DFT results

AgMg2InO4 (P-3m1); DFT (r2SCAN); density: 5.26 g/cm³; energy above competing phases: 38 meV/atom; cohesive energy: 4.58 eV/atom
orthorhombic CsKAgNbS₄ (Fdd2); r2SCAN+rVV10; density: 2.46 g/cm³; energy above competing phases: 148 meV/atom; cohesive energy: 4.03 eV/atom
monoclinic NaSb₃O₈ (P2₁/c); DFT (r2SCAN); density: 6.01 g/cm³; energy above competing phases: 10 meV/atom; cohesive energy: 4.22 eV/atom
monoclinic NaBa₄Lu₃H₆O₆ (P2₁/c); DFT (r2SCAN); density: 6.13 g/cm³; energy above competing phases: 27 meV/atom; cohesive energy: 4.79 eV/atom
trigonal ThAl₂Ge₂ (thorium aluminum germanide) (P3̄m1); DFT (r2SCAN); density: 6.58 g/cm³; energy above competing phases: 12 meV/atom; cohesive energy: 4.57 eV/atom; states at Fermi level: 0.44 per eV per atom
tetragonal Hf₃Os₂Au₂ intermetallic (I4/mmm); DFT (r2SCAN); density: 17.70 g/cm³; energy above competing phases: 62 meV/atom; cohesive energy: 6.66 eV/atom; states at Fermi level: 0.27 per eV per atom
rhombohedral AcMg₃Sb₃ (actinium magnesium antimonide) (R3̄); r2SCAN+rVV10; density: 4.90 g/cm³; energy above competing phases: -5 meV/atom; cohesive energy: 3.31 eV/atom
orthorhombic W₂MnB₄ (tungsten manganese boride) (Immm); DFT (r2SCAN); density: 11.65 g/cm³; energy above competing phases: 106 meV/atom; cohesive energy: 6.57 eV/atom; states at Fermi level: 0.32 per eV per atom
cubic FeSi₆₄ (iron silicide) (P4̄3m); DFT (r2SCAN); density: 2.38 g/cm³; energy above competing phases: 37 meV/atom; cohesive energy: 4.64 eV/atom
rhombohedral BaLa₂Ga₂Si₃ (barium lanthanum gallium silicide) (R3̄m); r2SCAN+rVV10; density: 5.21 g/cm³; cohesive energy: 4.59 eV/atom; states at Fermi level: 0.341 per eV per atom
hexagonal Fe₃Sn₂Ge (iron tin germanide) (P6/mmm); DFT (PBEsol); density: 8.37 g/cm³; states at Fermi level: 0.91 per eV per atom
Pd3Ti2Ta2O12 (C2/m); r2SCAN+U; density: 7.48 g/cm³; energy above competing phases: 117 meV/atom
orthorhombic RbCu₂TaTe₄ (rubidium copper tantalum telluride) (Ama2); r2SCAN+rVV10; density: 6.08 g/cm³; energy above competing phases: -5 meV/atom; cohesive energy: 3.96 eV/atom
rhombohedral Rb₃Na₂CuSb₂ (rubidium sodium copper antimonide) (R3̄m); r2SCAN+rVV10; density: 3.90 g/cm³; energy above competing phases: 16 meV/atom; cohesive energy: 2.28 eV/atom
cubic Sr₃SnSe₄ (strontium tin selenide) (I4̄3m); DFT (r2SCAN); density: 4.79 g/cm³; energy above competing phases: 35 meV/atom; cohesive energy: 4.20 eV/atom
rhombohedral NaSbSe₂ (R3̄m); r2SCAN+rVV10; density: 4.96 g/cm³; energy above competing phases: 23 meV/atom; cohesive energy: 3.06 eV/atom; vs expt.: NaSbSe2 (β, NaCl type, high-temperature modification, Fm-3m): density = 4.68 g/cm³ (directly measured, not X-ray density)